{"formula": "ZnAl4As4Se", "sg": "R3m", "xc": "HSE06", "BTE-calculated κ_latt in the direction of easiest heat flow at 300 K (DFT-HSE06) [W/(m K)]": 27.55}
{"formula": "Rb3AuPb4", "sg": "Pmmn", "xc": "HSE06", "BTE-calculated κ_latt in the direction of easiest heat flow at 300 K (DFT-HSE06) [W/(m K)]": 0.58}
{"formula": "Zn2GaO2N", "sg": "Cmc21", "xc": "HSE06", "BTE-calculated κ_latt in the direction of easiest heat flow at 300 K (DFT-HSE06) [W/(m K)]": 40.80}
{"formula": "Mg2ZnS3", "sg": "Cc", "xc": "HSE06", "BTE-calculated κ_latt in the direction of easiest heat flow at 300 K (DFT-HSE06) [W/(m K)]": 13.94}
{"formula": "CrO2", "sg": "Pnma", "case": "temperature: 300", "xc": "HSE06", "remark": "without scattering by spins", "BTE-calculated κ_latt in the direction of easiest heat flow at 300 K (DFT-HSE06) [W/(m K)]": 40.50, "directionally averaged lattice thermal conductivity κL of the isotopically pure crystal at 300 K from the HSE06 phonon BTE [W/(m K)]": 24.59, "κL along a at 300 K (HSE06, BTE) [W/(m K)]": 17.88, "lattice thermal conductivity along the b axis at 300 K from the Boltzmann transport equation with HSE06 [W/(m K)]": 40.50, "κL along c at 300 K (HSE06, phonon BTE) [W/(m K)]": 15.04}
{"formula": "Mg4VO5", "sg": "R-3m", "case": "temperature: 300", "xc": "HSE06", "remark": "without scattering by spins", "BTE-calculated κ_latt in the direction of easiest heat flow at 300 K (DFT-HSE06) [W/(m K)]": 28.70, "directionally averaged lattice thermal conductivity κL of the isotopically pure crystal at 300 K from the HSE06 phonon BTE [W/(m K)]": 26.81, "κL along a at 300 K (HSE06, BTE) [W/(m K)]": 28.70, "lattice thermal conductivity along the b axis at 300 K from the Boltzmann transport equation with HSE06 [W/(m K)]": 28.70, "κL along c at 300 K (HSE06, phonon BTE) [W/(m K)]": 16.78}
{"formula": "MgSc2O4", "sg": "Fd-3m", "xc": "HSE06", "BTE-calculated κ_latt in the direction of easiest heat flow at 300 K (DFT-HSE06) [W/(m K)]": 23.16}
{"formula": "Sr3SbBO3", "sg": "P63/mmc", "case": "temperature: 300", "xc": "HSE06", "BTE-calculated κ_latt in the direction of easiest heat flow at 300 K (DFT-HSE06) [W/(m K)]": 2.58, "directionally averaged lattice thermal conductivity κL of the isotopically pure crystal at 300 K from the HSE06 phonon BTE [W/(m K)]": 2.63, "relative contribution of four-phonon processes to the scattering of heat-carrying modes at 300 K, from the Boltzmann transport equation with HSE06 [%]": 8.5, "phonon mean free path at which the normalized cumulative κL reaches 0.5 (BTE with HSE06, T = 300 K) [nm]": 20.4, "κL along a at 300 K (HSE06, BTE) [W/(m K)]": 2.58, "lattice thermal conductivity along the b axis at 300 K from the Boltzmann transport equation with HSE06 [W/(m K)]": 2.58}
{"formula": "olivine-type CaYGaO4", "sg": "Pnma", "case": "temperature: 300", "xc": "HSE06", "BTE-calculated κ_latt in the direction of easiest heat flow at 300 K (DFT-HSE06) [W/(m K)]": 10.71, "directionally averaged lattice thermal conductivity κL of the isotopically pure crystal at 300 K from the HSE06 phonon BTE [W/(m K)]": 9.25, "relative contribution of four-phonon processes to the scattering of heat-carrying modes at 300 K, from the Boltzmann transport equation with HSE06 [%]": 3.1, "phonon mean free path at which the normalized cumulative κL reaches 0.5 (BTE with HSE06, T = 300 K) [nm]": 67.8, "κL along a at 300 K (HSE06, BTE) [W/(m K)]": 7.34, "lattice thermal conductivity along the b axis at 300 K from the Boltzmann transport equation with HSE06 [W/(m K)]": 10.71}
{"formula": "ScAsS", "sg": "Pnma", "case": "temperature: 300", "xc": "HSE06", "remark": "k-mesh untested", "BTE-calculated κ_latt in the direction of easiest heat flow at 300 K (DFT-HSE06) [W/(m K)]": 7.57, "directionally averaged lattice thermal conductivity κL of the isotopically pure crystal at 300 K from the HSE06 phonon BTE [W/(m K)]": 4.64, "κL along a at 300 K (HSE06, BTE) [W/(m K)]": 4.19, "lattice thermal conductivity along the b axis at 300 K from the Boltzmann transport equation with HSE06 [W/(m K)]": 7.57, "κL along c at 300 K (HSE06, phonon BTE) [W/(m K)]": 2.09}
{"formula": "Cd2ZnSe3", "sg": "Imm2", "xc": "HSE06", "BTE-calculated κ_latt in the direction of easiest heat flow at 300 K (DFT-HSE06) [W/(m K)]": 6.84}
{"formula": "Cu2CdGeSeS3", "sg": "Cm", "case": "temperature: 300", "xc": "HSE06", "BTE-calculated κ_latt in the direction of easiest heat flow at 300 K (DFT-HSE06) [W/(m K)]": 4.91, "directionally averaged lattice thermal conductivity κL of the isotopically pure crystal at 300 K from the HSE06 phonon BTE [W/(m K)]": 4.45, "relative contribution of four-phonon processes to the scattering of heat-carrying modes at 300 K, from the Boltzmann transport equation with HSE06 [%]": 15.3, "phonon mean free path at which the normalized cumulative κL reaches 0.5 (BTE with HSE06, T = 300 K) [nm]": 130.1, "κL along a at 300 K (HSE06, BTE) [W/(m K)]": 4.91, "lattice thermal conductivity along the b axis at 300 K from the Boltzmann transport equation with HSE06 [W/(m K)]": 4.58}
{"formula": "InAl3As4", "sg": "P-43m", "xc": "HSE06", "BTE-calculated κ_latt in the direction of easiest heat flow at 300 K (DFT-HSE06) [W/(m K)]": 31.37}
{"formula": "Sr4PtO6", "sg": "R-3c", "xc": "HSE06", "BTE-calculated κ_latt in the direction of easiest heat flow at 300 K (DFT-HSE06) [W/(m K)]": 3.61}
{"formula": "GeSi7", "sg": "P-43m", "case": "temperature: 300", "xc": "HSE06", "BTE-calculated κ_latt in the direction of easiest heat flow at 300 K (DFT-HSE06) [W/(m K)]": 70.88, "directionally averaged lattice thermal conductivity κL of the isotopically pure crystal at 300 K from the HSE06 phonon BTE [W/(m K)]": 78.97, "relative contribution of four-phonon processes to the scattering of heat-carrying modes at 300 K, from the Boltzmann transport equation with HSE06 [%]": 5.0, "phonon mean free path at which the normalized cumulative κL reaches 0.5 (BTE with HSE06, T = 300 K) [nm]": 362.6, "κL along a at 300 K (HSE06, BTE) [W/(m K)]": 70.88, "lattice thermal conductivity along the b axis at 300 K from the Boltzmann transport equation with HSE06 [W/(m K)]": 70.88}
{"formula": "ullmannite-type IrSbSe", "sg": "P213", "xc": "HSE06", "BTE-calculated κ_latt in the direction of easiest heat flow at 300 K (DFT-HSE06) [W/(m K)]": 21.21}
{"formula": "Al2Sn4O11", "sg": "P-1", "case": "temperature: 300", "xc": "HSE06", "BTE-calculated κ_latt in the direction of easiest heat flow at 300 K (DFT-HSE06) [W/(m K)]": 17.25, "directionally averaged lattice thermal conductivity κL of the isotopically pure crystal at 300 K from the HSE06 phonon BTE [W/(m K)]": 15.47, "relative contribution of four-phonon processes to the scattering of heat-carrying modes at 300 K, from the Boltzmann transport equation with HSE06 [%]": 4.0, "phonon mean free path at which the normalized cumulative κL reaches 0.5 (BTE with HSE06, T = 300 K) [nm]": 69.8, "κL along a at 300 K (HSE06, BTE) [W/(m K)]": 17.11, "lattice thermal conductivity along the b axis at 300 K from the Boltzmann transport equation with HSE06 [W/(m K)]": 16.32}
{"formula": "CaSnO3", "sg": "Pnma", "xc": "HSE06", "BTE-calculated κ_latt in the direction of easiest heat flow at 300 K (DFT-HSE06) [W/(m K)]": 6.93}
{"formula": "wolframite-type ScTaO4", "xc": "HSE06", "BTE-calculated κ_latt in the direction of easiest heat flow at 300 K (DFT-HSE06) [W/(m K)]": 12.08}
{"formula": "SrSiO3", "sg": "P-1", "case": "temperature: 300", "xc": "HSE06", "BTE-calculated κ_latt in the direction of easiest heat flow at 300 K (DFT-HSE06) [W/(m K)]": 2.85, "directionally averaged lattice thermal conductivity κL of the isotopically pure crystal at 300 K from the HSE06 phonon BTE [W/(m K)]": 2.20, "relative contribution of four-phonon processes to the scattering of heat-carrying modes at 300 K, from the Boltzmann transport equation with HSE06 [%]": 6.2, "phonon mean free path at which the normalized cumulative κL reaches 0.5 (BTE with HSE06, T = 300 K) [nm]": 28.0, "κL along a at 300 K (HSE06, BTE) [W/(m K)]": 2.11, "lattice thermal conductivity along the b axis at 300 K from the Boltzmann transport equation with HSE06 [W/(m K)]": 2.17}
{"formula": "Hg3BeTe4", "sg": "P-43m", "case": "temperature: 300", "xc": "HSE06", "BTE-calculated κ_latt in the direction of easiest heat flow at 300 K (DFT-HSE06) [W/(m K)]": 1.45, "directionally averaged lattice thermal conductivity κL of the isotopically pure crystal at 300 K from the HSE06 phonon BTE [W/(m K)]": 1.46, "relative contribution of four-phonon processes to the scattering of heat-carrying modes at 300 K, from the Boltzmann transport equation with HSE06 [%]": 29.7, "phonon mean free path at which the normalized cumulative κL reaches 0.5 (BTE with HSE06, T = 300 K) [nm]": 55.1, "κL along a at 300 K (HSE06, BTE) [W/(m K)]": 1.45, "lattice thermal conductivity along the b axis at 300 K from the Boltzmann transport equation with HSE06 [W/(m K)]": 1.45}
{"formula": "MgGe(BO3)2", "sg": "R-3", "xc": "HSE06", "BTE-calculated κ_latt in the direction of easiest heat flow at 300 K (DFT-HSE06) [W/(m K)]": 20.46}
{"formula": "delafossite AgGaO2", "sg": "R-3m", "xc": "HSE06", "BTE-calculated κ_latt in the direction of easiest heat flow at 300 K (DFT-HSE06) [W/(m K)]": 28.34}
{"formula": "Ba3Ca2Si2N6", "sg": "C2/c", "xc": "HSE06", "BTE-calculated κ_latt in the direction of easiest heat flow at 300 K (DFT-HSE06) [W/(m K)]": 2.76}
{"formula": "Zr(SO4)2", "sg": "Pnma", "xc": "HSE06", "BTE-calculated κ_latt in the direction of easiest heat flow at 300 K (DFT-HSE06) [W/(m K)]": 1.57}
{"formula": "YbTe", "sg": "Fm-3m", "xc": "HSE06", "BTE-calculated κ_latt in the direction of easiest heat flow at 300 K (DFT-HSE06) [W/(m K)]": 6.97}
{"formula": "Cu2AlBSe4", "sg": "I-4", "case": "temperature: 300", "xc": "HSE06", "BTE-calculated κ_latt in the direction of easiest heat flow at 300 K (DFT-HSE06) [W/(m K)]": 4.78, "directionally averaged lattice thermal conductivity κL of the isotopically pure crystal at 300 K from the HSE06 phonon BTE [W/(m K)]": 4.45, "relative contribution of four-phonon processes to the scattering of heat-carrying modes at 300 K, from the Boltzmann transport equation with HSE06 [%]": 9.0, "phonon mean free path at which the normalized cumulative κL reaches 0.5 (BTE with HSE06, T = 300 K) [nm]": 104.4, "κL along a at 300 K (HSE06, BTE) [W/(m K)]": 4.20, "lattice thermal conductivity along the b axis at 300 K from the Boltzmann transport equation with HSE06 [W/(m K)]": 4.20}
{"formula": "MgZnO2", "sg": "Pna21", "case": "temperature: 300", "xc": "HSE06", "BTE-calculated κ_latt in the direction of easiest heat flow at 300 K (DFT-HSE06) [W/(m K)]": 29.53, "directionally averaged lattice thermal conductivity κL of the isotopically pure crystal at 300 K from the HSE06 phonon BTE [W/(m K)]": 29.08, "relative contribution of four-phonon processes to the scattering of heat-carrying modes at 300 K, from the Boltzmann transport equation with HSE06 [%]": 4.6, "phonon mean free path at which the normalized cumulative κL reaches 0.5 (BTE with HSE06, T = 300 K) [nm]": 171.6, "κL along a at 300 K (HSE06, BTE) [W/(m K)]": 26.25, "lattice thermal conductivity along the b axis at 300 K from the Boltzmann transport equation with HSE06 [W/(m K)]": 26.83}
{"formula": "B4C", "sg": "Cm", "case": "temperature: 300", "xc": "HSE06", "BTE-calculated κ_latt in the direction of easiest heat flow at 300 K (DFT-HSE06) [W/(m K)]": 190.06, "directionally averaged lattice thermal conductivity κL of the isotopically pure crystal at 300 K from the HSE06 phonon BTE [W/(m K)]": 201.87, "relative contribution of four-phonon processes to the scattering of heat-carrying modes at 300 K, from the Boltzmann transport equation with HSE06 [%]": 0.9, "phonon mean free path at which the normalized cumulative κL reaches 0.5 (BTE with HSE06, T = 300 K) [nm]": 458.2, "κL along a at 300 K (HSE06, BTE) [W/(m K)]": 168.09, "lattice thermal conductivity along the b axis at 300 K from the Boltzmann transport equation with HSE06 [W/(m K)]": 173.60, "experimental value": "B4C (R-3m): thermal conductivity 28 W/(m K) (ceramic, 293 K, dense)"}
{"formula": "CuIn2AsS2", "sg": "I-4m2", "xc": "HSE06", "BTE-calculated κ_latt in the direction of easiest heat flow at 300 K (DFT-HSE06) [W/(m K)]": 6.95}
{"formula": "Y2CSe", "sg": "R-3m", "xc": "HSE06", "BTE-calculated κ_latt in the direction of easiest heat flow at 300 K (DFT-HSE06) [W/(m K)]": 9.15}
{"formula": "Ag2ZnSnS4", "sg": "I-42m", "xc": "HSE06", "BTE-calculated κ_latt in the direction of easiest heat flow at 300 K (DFT-HSE06) [W/(m K)]": 2.23}